Calculated properties

Ag1 Ba2 O4 Sc1 in P4/mmm by r2SCAN+D3(BJ)-ATM => volume per atom 17.7 Å³/atom
beta-TaNO in P21/c, +1.6% biaxial strain in the (010) plane by r²SCAN => maximum first-shell O–neighbour separation r_max 2.177 angstrom, strain along the (010) plane normal -1.054 %
epsilon-cobalt monosilicide by PBEsol => computed E_gap 0.00 eV
Ca1 Mg2 O8 P2 in P-3 by PBEsol (remark: without LO-TO splitting) => top zone-centre optical mode 1173 cm^-1
Ge1 Li2 Mg1 Se4 in I-4 by PBEsol => hole eff. mass (directional harmonic avg.) 0.512 m_0, modulus of rigidity (Hill average) 12.60 GPa, modulus of elasticity (Hill average) 33.68 GPa, C11 45.48 GPa, C12 25.15 GPa, C13 30.92 GPa
Br4 Te4 Ti1 Zr1 in C2 by r2SCAN+D3(BJ) => volume per atom 29.9 Å³/atom
Ge1 Mn2 Se4 in Cmmm by TM (remark: not the ground state) => density of electronic states g(E) within roughly 0.2 eV on either side of the Fermi level 0.305 states/eV per atom, largest local magnetic moment (spin contribution) 4.122 μ_B
Fe1 In2 in Fmmm, on the lattice of FeSn2 by LDA => density of electronic states g(E) within roughly 0.4 eV on either side of the Fermi level 0.722 states/eV per atom, largest local magnetic moment (spin contribution) 2.067 μ_B
AlSbO4 in Cmcm by GW (G0W0 from HSE06) => computed E_gap 4.32 eV
Bi2 Cd1 Sr2 in Cmc2_1 by MS0 => E_f -0.78 eV/atom
Mo1 Ru1 Zr2 in Fm-3m by PET-OMAD-S (machine-learned potential) => volume per atom 17.3 Å³/atom
Ti4GeSi7 in P4mm by r2SCAN+SOC => E_f -0.29 eV/atom
O6 Ti1 Zn2 Zr1 in R3 by HSE06 => frequency of the lowest Γ-point optical mode (negative values denote imaginary frequencies) 104.8 cm^-1
Cs1 S2 Sc1 in R-3m by PBEsol on HSE06 bands+SOC => electron mobility averaged over all directions at 300 K 45.87 cm² V⁻¹ s⁻¹, electron mobility perpendicular to the c axis at 300 K 50.34 cm² V⁻¹ s⁻¹, electron mobility along the c axis at 300 K 36.93 cm² V⁻¹ s⁻¹
Pb3 Se2 Te3 Zn2 in Cm by r²SCAN => E_f -0.49 eV/atom
LaSI (lanthanum sulfoiodide) in R-3m by PET-OMAD-S+D3(BJ) (machine-learned potential) => volume per atom 31.9 Å³/atom